DFT results

- amorphous HfO2 with 6.7 F per nm², reaction Hf(hfac)3* + F* → Hf vacancy + HfF(hfac)3(g) at a top Hf atom (originally bonded to 5 F and 1 O), 1.19 nm² cell: ωB97M-V//r2SCAN+rVV10 (remark: not checked against measurements; a state may be metastable; crowded by its periodic images; one patch of a glass that a learned potential made; the surface is metastable, as it has a lower form) energy required for desorption of the etch product 4.67 eV